Computed values

* MgO, complex formed by Na on the Mg site and a Mg vacancy (Na_{Mg}–V_{Mg}), charge -1, spin 1, about C2v symmetry, nucleus: Mg with 6 O at 2.04 to 2.15 Å, 2.15 Å from the atom with the most spin, mean of 4 alike: DD-PBE0 on HSE06 geometries (remark: the isotropic part lacks core polarization) ²⁵Mg isotropic hyperfine coupling constant 1.09 MHz, b(²⁵Mg) = (A∥ − a)/2 -0.13 MHz
* aqueous SiF3-Ge(GeH3)3 + HF2⁻ reaction (Si–Ge cleavage, SiGe cluster model), 3 further explicit waters, etchant at 1 mol/L, associative path: ωB97M-V/SMD//B3LYP-D4 (remark: this method missed its lab check; rough, as its top isn't a saddle; ωB97M-V's barriers for Ge and SiGe are far above those from measured etch rates) overall free-energy barrier ΔG‡ (25 °C, largest climb from the reactants or any earlier minimum) 31.1 kJ mol⁻¹, decadic logarithm of the Eyring–Polanyi rate per bond in s⁻¹ at 25 °C with etchant at 1 mol dm⁻³ 7.3, per-bond log_10(k_TST/L mol⁻¹ s⁻¹) at 25 °C in the dilute limit 7.3
* Ga-Zn-O in the amorphous phase (Ga:Zn at. ratio 1:2), Zn atom (bonded to 4 O; 2.44 Å from the defect) at an O vacancy holding two H (charge +2; as one H on metal and a hydroxyl; the missing O was bonded to 1 Ga and 3 Zn; nearest metals Ga at 1.7 Å, Zn at 2.1 Å, Zn at 2.3 Å, Zn at 2.9 Å and Ga at 3.4 Å): r²SCAN (remark: such values missed their lab check; a learned potential made the glass; the sign means little, as η is near 1) ⁶⁷Zn quadrupole coupling C_Q (eQV_zz/h) 20.1 MHz, quadrupole asymmetry parameter η 0.97
* c-In2O3, C on the O site (C_{O}), net spin 1 μB at charge +3 and 0 μB at charge +2: HISS (remark: it has rearranged away from the named sites; a lower state was found; one charge is never the lowest (negative U)) offset ΔQ of the potential energy curve minima for charge states +3 and +2 6.97 amu^½ Å, largest single-atom relaxation between charge states +3 and +2 0.58 Å
* the reaction MoO2F2* → MoOF2* + O* on Mo(110) precovered with 10.7 F per nm², 1.12 nm² cell: optB88-vdW//rev-vdW-DF2 (remark: the same calculation in rev-vdW-DF2 missed its lab check on clean surfaces' barriers; the layer rearranges into a higher form than its reference, and a lower one may exist; the layer has a lower arrangement that the search missed; only an estimate, as no saddle converged) transition-state energy relative to the adsorbed reactant 0.23 eV
* α-Ga2O3 (R-3c) doped with Mo on 3.12% of the Ga sites (1.3×10²¹ cm⁻³), periodic array of neutral dopants, at the undoped r2SCAN lattice, no spin-orbit coupling: LAK on r2SCAN geometries (remark: not checked against measurements) mean energy of the minority-spin Mo d level in the conduction band above the valence band edge 5.94 eV, minority-spin Mo d conduction-band level bottom above the VBM 5.83 eV, top of the minority-spin Mo d level in the conduction band above the valence band edge 6.10 eV, occupation of the minority-spin Mo d state in the CB 0.0 %, fraction of the minority-spin Mo d conduction-band state localized on Mo 74 %
* MgO2Zn (Pmc2_1, #26), Pb on the Zn site (Pb_{Zn}), an ordered alloy, with the pure elements as reservoirs: HSE (remark: not checked against measurements) defect formation energy at mid-gap 2.54 eV, energetically most favorable charge state, Fermi level halfway between VBM and CBM 1 e, formation energy E_f of the defect with charge +2 for a Fermi level at the top of the valence band -0.86 eV, formation energy E_f of the defect with charge +1 for a Fermi level at the top of the valence band 0.60 eV, formation energy E_f of the defect with charge 0 for a Fermi level at the top of the valence band 2.70 eV
* NTa (P-62m, #189), vacancy-mediated Os diffusion, on Ta's site, paired with a vacancy of Ta: r²SCAN QTAIM charge of Os in the ground-state configuration 0.20 e, μ(Os) in the lowest-energy state 0 μ_B, ground-state relaxation volume -5.1 Å³, shortest Os–N interatomic distance in the most stable configuration 1.99 Å
* P63mc 4H-SiC with 1.56% substitution of Si by Ti (7.6×10²⁰ cm⁻³), periodic array of neutral dopants, site beside 4 C (quasi-cubic), at the undoped r2SCAN lattice, site symmetry 3m, no spin-orbit coupling: LAK on r2SCAN geometries (remark: not checked against measurements; another form is close in energy, and other methods may prefer it) host-core-aligned shift of the valence band maximum (VBM) with doping -0.046 eV, fraction of spectral weight preserved at the valence band edge 97 %, Ti character at the top of the valence band 0.9 %, ΔE_C on doping (host-core aligned) -0.078 eV, conduction-band-edge spectral weight after doping 74 %, projection of the CBM state onto Ti 18 %
* In-Ga-O in the amorphous phase (In:Ga at. ratio 1:2), O atom (neighbours Ga at 1.89 Å (which has 4 O), Ga at 1.91 Å (4 O), Ga at 1.92 Å (4 O); 1.83 Å from the defect) at an O vacancy holding one H (charge +1; as H on metal; the missing O was bonded to 1 In and 3 Ga; nearest metals Ga at 1.9 Å, Ga at 1.9 Å, Ga at 2.2 Å, In at 2.3 Å and Ga at 3.4 Å): HSE06 on r2SCAN geometries (remark: such values missed their lab check; a learned potential made the glass) C_Q(¹⁷O) 5.35 MHz, quadrupole asymmetry parameter η 0.44
* clean wurtzite ZnO(10-10) surface, recoil ejection of Zn from the surface, kick 25° from the outward normal at a random open azimuth to the Zn atom, which has 3 Zn-O bonds to the surface and lies 0.34 Å below the highest atom, 1.34 nm² cell at 0 K, one trajectory after a recoil of 9.671 eV: r2SCAN molecular dynamics backward pull on the Zn atom 141.49 fs into the trajectory 0.22 eV/Å, backward pull on the Zn atom 180.09 fs into the trajectory 0.19 eV/Å
* H interstitial near where Si3N4 meets the (1-100) face of GaN, 3.4 Å into the amorphous Si3N4 from interface 2, bonded to 1 N at charge +1, bonded to 1 Si at charge -1: TASK (remark: one site in one model; a metastable level in HSE06; the H stays a proton, with its electrons on the stack's own atoms; the same calculation in HSE06 missed its lab check) ε(0/-1) − E_VBM, GaN 2.22 eV
* gaseous Cr(CO)4(NMe3), name: tetracarbonyl(trimethylamine)chromium: PBE0-D3(BJ)//ωB97X-D3(BJ) (remark: not checked against measurements; the double hybrid and the other functionals disagree; a ground state's spin is unsure) adiabatic ionization energy 6.74 eV
* fluorinated α-Al2O3(0001), with 15.3 bridging F per nm², recoil ejection of F from the surface, kick 25° from the outward normal at a random open azimuth to the F atom, which has 2 F-Al bonds to the surface and is outermost, 1.37 nm² cell at 0 K, one trajectory after a recoil of 9.549 eV: r2SCAN molecular dynamics local magnetic moment in the atomic spheres of the F at 6.6 fs 0.00 μ_B, local magnetic moment in the atomic spheres of the F at 13.12 fs 0.00 μ_B, local magnetic moment in the atomic spheres of the F at 20.9 fs 0.00 μ_B, local magnetic moment in the atomic spheres of the F at 30.24 fs 0.00 μ_B, local magnetic moment in the atomic spheres of the F at 41.29 fs 0.29 μ_B, local magnetic moment in the atomic spheres of the F at 53.9 fs 0.39 μ_B
* reaction IrCp(CO)2* → IrCp(CO)* + CO* on Ir(211) precovered with 7.7 CO per nm², 1.82 nm² cell: harmonic transition-state theory on RPBE//rev-vdW-DF2 (remark: an adsorbate's ring lies on the surface, and has nearly left its metal; an adsorbed state may be short-lived; may be too fast, as any rise to the separated fragments isn't counted; the reactant is unbound in this method, so this means little) log10 k_f(200 °C) in s⁻¹ 12.0, log10 k_f(300 °C) in s⁻¹ 12.1, log10 k_f(400 °C) in s⁻¹ 12.2
* α-SiO2(10-10) quartz with 7.6 vicinal Si–OH per nm², reaction O-H* + InMe3 → O-InMe2* + CH4 (first ligand exchange), 1.31 nm² cell: rev-vdW-DF2//r2SCAN+rVV10 (remark: not checked against measurements) adsorption energy of the reactant before it reacts (negative values mean binding) -0.60 eV, reaction energy ΔE, separated reactants → separated products -1.97 eV, ΔE_rxn from the separated reactants to the adsorbed products, prior to desorption -2.12 eV, energy required to desorb the gaseous product 0.15 eV